Calculated properties

With DFT-PBEsol, we obtain for Ba$_{2}$Ge$_{2}$AsP$_{3}$ (C2) a Voigt–Reuss–Hill shear modulus of 21.76 GPa, a VRH Young's modulus of 56.81 GPa, a highest Gamma-point phonon wavenumber of the calculated cell of 369.9 1/cm, an energy of mixing ΔE$_{mix}$ (reference states: BaGeP$_{2}$ and BaGeAs$_{2}$, both in space group I$\bar{4}$2d) of 1.936 meV per atom, a Voigt-Reuss-Hill Poisson ratio ν$_{VRH}$ of 0.305 and a polycrystalline longitudinal sound velocity of 4.059 km s⁻¹. With DFT-HSE06, we obtain for Co$_{3}$Pt$_{4}$Cu (110) (P4/mmm) (7.6-Å-thick slab) (remark: doubtful: it includes the strain energy of another functional's geometry) an E$_{surf}$ of 1.77 J m-2. With DFT-PBEsol, we obtain for Pd$_{5}$Au$_{3}$ (Cmmm) an average DOS within approximately ±0.4 eV of the Fermi level of 1.179 states/eV per atom, a Voigt–Reuss–Hill shear modulus of 49.25 GPa, a VRH Young's modulus of 136.2 GPa, a highest Gamma-point phonon wavenumber of the calculated cell of 202.6 1/cm, a Voigt-Reuss-Hill Poisson ratio ν$_{VRH}$ of 0.383 and a polycrystalline longitudinal sound velocity of 4.143 km s⁻¹. With optB88-vdW, we obtain for Ru$_{2}$Al$_{3}$ (I4/mmm) an average DOS within approximately ±0.4 eV of the Fermi level of 0.321 states/eV per atom. Calculations on FeNi$_{5}$P (P4/mmm) with DFT-r2SCAN yield an average DOS within approximately ±0.4 eV of the Fermi level of 0.484 states/eV per atom, a spin polarisation in the vicinity of the Fermi level of -31.12 % and a largest local magnetic moment (spin contribution) of 3.360 μ_B. Calculations on substitutional manganese on the zirconium site (MnZr) in Zr$_{4}$Co$_{7}$Ge$_{6}$ (Im$\bar{3}$m) (dopant: Mn, 25%) with DFT-PBEsol (remark: doubtful) yield an average DOS within approximately ±0.4 eV of the Fermi level of 0.504 states/eV per atom and a net magnetic moment of the simulation cell (spin only) of 3.962 μ_B. With DFT-HSE06, we obtain for MgHg2SSe2 (P1) a bulk elastic modulus of 52 GPa. Calculations on a freestanding sheet of 1T-HfS$_{2}$ (P$\bar{3}$m1) (3-layer) with r2SCAN+D3(BJ) yield a valence band maximum below the vacuum level of 6.68 eV. Calculations on substitutional lead on the platinum site (PbPt) (site 1 of 2) in D0c Pt$_{3}$Al (1 out of 24) with DFT-r2SCAN yield a unit-cell parameter a of 5.543 Å, a c of 7.836 Å, a mean dopant-site bond length (CN = 12) of 2.855 Å and a relative change in volume per atom of 2.002 %. Calculations on BaAuBiSe$_{3}$ (P2$_{1}$/m) with DFT-PBEsol (remark: doubtful: the cell's symmetry or starting geometry may have kept it from a lower structure) yield a theoretical bandgap of 0.59 eV. With HISS, we obtain for substitutional calcium on the lanthanum site (CaLa) (4-fold site) in La$_{3}$NbO$_{7}$ (Cmcm) (dopant: Ca, 16.7%) a net magnetic moment of the simulation cell (spin only) of 1 μ_B. Calculations on PtSbSe (010) (Pmn2$_{1}$) (5.2-Å-thick slab) with BEEF-vdW yield an E$_{vac}$ − E$_{F}$ of 4.31 eV.